Simulation summary

CoTiV₄O₁₂ (C2, no. 5) was studied in r2SCAN+U, where its elastic constant (C46) equals -3.2 GPa.

CrOF3 (P41) was studied in r2SCAN+U, where its magnetisation equals 0.20 T.